According to r2SCAN+rVV10, a 4-layer stack of H-MoTe2 in AbA BcB AbA BcB stacking (sites lettered from the bottom, anions in capitals, doped by two symmetric gates, carriers at 300 K, atoms held fixed) (remark: not checked against measurements) has a fraction of holes in layer 1 from the bottom at p = 3×10¹³ cm⁻² of 0.27, a fraction of holes in layer 2 from the bottom at p = 3×10¹³ cm⁻² of 0.23, a fraction of holes in layer 3 from the bottom at p = 3×10¹³ cm⁻² of 0.13, a fraction of holes in layer 4 from the bottom at p = 3×10¹³ cm⁻² of 0.36, a fraction of holes in layer 1 from the bottom at p = 1×10¹³ cm⁻² of 0.16 and a fraction of holes in layer 2 from the bottom at p = 1×10¹³ cm⁻² of 0.35. According to LDA, parallel-stacked bilayer MoS2 in AbA BcB registry (sites labeled bottom to top, uppercase for anions, carriers induced equally by top and bottom gates, Fermi-Dirac occupations at 300 K, frozen geometry) (remark: not checked against measurements) has a fraction of holes in layer 1 from the bottom at p = 3×10¹³ cm⁻² of 0.47, a fraction of holes in layer 2 from the bottom at p = 3×10¹³ cm⁻² of 0.53, a fraction of holes in layer 1 from the bottom at p = 1×10¹³ cm⁻² of 0.47, a fraction of holes in layer 2 from the bottom at p = 1×10¹³ cm⁻² of 0.53, a fraction of holes in layer 1 from the bottom at p = 0.3×10¹³ cm⁻² of 0.46 and a fraction of holes in layer 2 from the bottom at p = 0.3×10¹³ cm⁻² of 0.54. According to rev-vdW-DF2, a 4-layer stack of BN in Ab Bc Ca Ab stacking (sites labeled bottom to top, uppercase for anions, carriers induced equally by top and bottom gates, Fermi-Dirac occupations at 300 K, frozen geometry) (remark: not checked against measurements) has a fraction of holes in layer 1 from the bottom at p = 3×10¹³ cm⁻² of 0.59, a fraction of holes in layer 2 from the bottom at p = 3×10¹³ cm⁻² of 0.13, a fraction of holes in layer 3 from the bottom at p = 3×10¹³ cm⁻² of 0.08, a fraction of holes in layer 4 from the bottom at p = 3×10¹³ cm⁻² of 0.20, a fraction of holes in layer 1 from the bottom at p = 1×10¹³ cm⁻² of 0.80 and a fraction of holes in layer 2 from the bottom at p = 1×10¹³ cm⁻² of 0.15. According to rev-vdW-DF2 with spin-orbit coupling, a parallel bilayer of MoSi2N4 in AbBcBbA BcCaCcB stacking (sites lettered from the bottom, anions in capitals, doped by two symmetric gates, carriers at 300 K, atoms held fixed) (remark: not checked against measurements) has a fraction of holes in layer 1 from the bottom at p = 3×10¹³ cm⁻² of 0.60, a fraction of holes in layer 2 from the bottom at p = 3×10¹³ cm⁻² of 0.40, a fraction of holes in layer 1 from the bottom at p = 1×10¹³ cm⁻² of 0.73, a fraction of holes in layer 2 from the bottom at p = 1×10¹³ cm⁻² of 0.27, a fraction of holes in layer 1 from the bottom at p = 0.3×10¹³ cm⁻² of 0.87 and a fraction of holes in layer 2 from the bottom at p = 0.3×10¹³ cm⁻² of 0.13. According to LDA, few-layer WS2 (N = 3, stacking order AbA BcB AbA) (sites labeled bottom to top, uppercase for anions, carriers induced equally by top and bottom gates, Fermi-Dirac occupations at 300 K, frozen geometry) (remark: not checked against measurements) has a fraction of holes in layer 1 from the bottom at p = 3×10¹³ cm⁻² of 0.22, a fraction of holes in layer 2 from the bottom at p = 3×10¹³ cm⁻² of 0.56, a fraction of holes in layer 3 from the bottom at p = 3×10¹³ cm⁻² of 0.22, a fraction of holes in layer 1 from the bottom at p = 1×10¹³ cm⁻² of 0.20, a fraction of holes in layer 2 from the bottom at p = 1×10¹³ cm⁻² of 0.59 and a fraction of holes in layer 3 from the bottom at p = 1×10¹³ cm⁻² of 0.20. According to rev-vdW-DF2, few-layer WSe2 (N = 3, stacking order AbA BcB AbA) (sites labeled bottom to top, uppercase for anions, carriers induced equally by top and bottom gates, Fermi-Dirac occupations at 300 K, frozen geometry) (remark: not checked against measurements) has a fraction of holes in layer 1 from the bottom at p = 3×10¹³ cm⁻² of 0.23, a fraction of holes in layer 2 from the bottom at p = 3×10¹³ cm⁻² of 0.54, a fraction of holes in layer 3 from the bottom at p = 3×10¹³ cm⁻² of 0.23, a fraction of holes in layer 1 from the bottom at p = 1×10¹³ cm⁻² of 0.20, a fraction of holes in layer 2 from the bottom at p = 1×10¹³ cm⁻² of 0.59 and a fraction of holes in layer 3 from the bottom at p = 1×10¹³ cm⁻² of 0.20. At the rev-vdW-DF2 level, AbC AcB-stacked antiparallel bilayer SnS2 (sites labeled bottom to top, uppercase for anions, carriers induced equally by top and bottom gates, Fermi-Dirac occupations at 300 K, frozen geometry) (remark: not checked against measurements) shows a fraction of holes in layer 1 from the bottom at p = 3×10¹³ cm⁻² of 0.52, a fraction of holes in layer 2 from the bottom at p = 3×10¹³ cm⁻² of 0.48, a fraction of holes in layer 1 from the bottom at p = 1×10¹³ cm⁻² of 0.55, a fraction of holes in layer 2 from the bottom at p = 1×10¹³ cm⁻² of 0.45, a fraction of holes in layer 1 from the bottom at p = 0.3×10¹³ cm⁻² of 0.57 and a fraction of holes in layer 2 from the bottom at p = 0.3×10¹³ cm⁻² of 0.43. At the rev-vdW-DF2 level, AbC AcB-stacked antiparallel bilayer ZrSe2 (sites labeled bottom to top, uppercase for anions, carriers induced equally by top and bottom gates, Fermi-Dirac occupations at 300 K, frozen geometry) (remark: not checked against measurements) shows a fraction of holes in layer 1 from the bottom at p = 3×10¹³ cm⁻² of 0.58, a fraction of holes in layer 2 from the bottom at p = 3×10¹³ cm⁻² of 0.42, a fraction of holes in layer 1 from the bottom at p = 1×10¹³ cm⁻² of 0.67, a fraction of holes in layer 2 from the bottom at p = 1×10¹³ cm⁻² of 0.33, a fraction of holes in layer 1 from the bottom at p = 0.3×10¹³ cm⁻² of 0.75 and a fraction of holes in layer 2 from the bottom at p = 0.3×10¹³ cm⁻² of 0.25. According to LDA, AbA BcB-stacked Janus bilayer MoSSe (Se-Mo-S/S-Mo-Se) (sites labeled bottom to top, uppercase for anions, carriers induced equally by top and bottom gates, Fermi-Dirac occupations at 300 K, frozen geometry) (remark: not checked against measurements) has a fraction of holes in layer 1 from the bottom at p = 3×10¹³ cm⁻² of 0.47, a fraction of holes in layer 2 from the bottom at p = 3×10¹³ cm⁻² of 0.53, a fraction of holes in layer 1 from the bottom at p = 1×10¹³ cm⁻² of 0.47, a fraction of holes in layer 2 from the bottom at p = 1×10¹³ cm⁻² of 0.53, a fraction of holes in layer 1 from the bottom at p = 0.3×10¹³ cm⁻² of 0.47 and a fraction of holes in layer 2 from the bottom at p = 0.3×10¹³ cm⁻² of 0.53. At the LDA level, the AbBcA BaCcB structure of bilayer α-In2Se3 with octahedral sides in and tetrahedral sides out (sites labeled bottom to top, uppercase for anions, carriers induced equally by top and bottom gates, Fermi-Dirac occupations at 300 K, frozen geometry) (remark: not checked against measurements) shows a fraction of holes in layer 1 from the bottom at p = 3×10¹³ cm⁻² of 0.53, a fraction of holes in layer 2 from the bottom at p = 3×10¹³ cm⁻² of 0.47, a fraction of holes in layer 1 from the bottom at p = 1×10¹³ cm⁻² of 0.53, a fraction of holes in layer 2 from the bottom at p = 1×10¹³ cm⁻² of 0.47, a fraction of holes in layer 1 from the bottom at p = 0.3×10¹³ cm⁻² of 0.54 and a fraction of holes in layer 2 from the bottom at p = 0.3×10¹³ cm⁻² of 0.46. According to LDA, a bilayer of WSSe (Se-W-S from the bottom) on WSSe (S-W-Se from the bottom) in AbA BcB stacking (sites lettered from the bottom, anions in capitals, doped by two symmetric gates, carriers at 300 K, atoms held fixed) (remark: not checked against measurements) has a fraction of holes in layer 1 from the bottom at p = 3×10¹³ cm⁻² of 0.46, a fraction of holes in layer 2 from the bottom at p = 3×10¹³ cm⁻² of 0.54, a fraction of holes in layer 1 from the bottom at p = 1×10¹³ cm⁻² of 0.45, a fraction of holes in layer 2 from the bottom at p = 1×10¹³ cm⁻² of 0.55, a fraction of holes in layer 1 from the bottom at p = 0.3×10¹³ cm⁻² of 0.45 and a fraction of holes in layer 2 from the bottom at p = 0.3×10¹³ cm⁻² of 0.55.